DFT results

SnPt15Mg4 (No. 123) by r2SCAN → D(E_F) 0.82 per eV per atom
GaZnAgF6 (No. 163) by r2SCAN → gallium electric field gradient (V_zz) 1.10 ×10²¹ V/m², Ga-site field-gradient asymmetry parameter 0.00, absolute value of the nuclear quadrupole coupling constant of gallium 4.54 MHz, highest nuclear quadrupole resonance frequency of gallium 2.27 MHz, fluorine electric field gradient (V_zz) -7.88 ×10²¹ V/m², F-site field-gradient asymmetry parameter 0.80